| compound | symmetry | system | method | vacuum work function [eV] |
|---|---|---|---|---|
| tetragonal RhFeLaGe$_2$ | I$\bar{4}$m2, no. 119 | (001) slab, terminated by Ge over FeRh | r2SCAN | 4.9 |
| tetragonal CuAgSr$_2$O$_4$ | P4/mmm, no. 123 | (111) slab, terminated by O over Sr$_2$AgCuO$_2$ | r2SCAN | 4.7 |
| CaIrIn2Ga2 | Pmma | (100) surface, ending in Ga over In | r2SCAN | 4.2 |
| orthorhombic PdY$_2$Si$_3$ | Fmmm, no. 69 | (100) slab, terminated by 2 Y over PdSi$_3$ | r2SCAN | 3.6 |
| hexagonal GaNi$_2$ | P6$_3$/mmc, no. 194 | (0001) slab, terminated by Ni over NiGa | r2SCAN | 4.0 |
| Y3ZnN | Pm-3m | (210) surface, ending in Y2N over YZn | r2SCAN | 2.6 |
| IrGe | Pnma | (101) surface, ending in Ge over Ir2Ge | r2SCAN | 5.0 |
| tetragonal Ir$_3$NiTi$_4$ | I4/mmm, no. 139 | (114) slab, terminated by Ir3NiTi4 over Ir3NiTi4 | r2SCAN | 4.2 |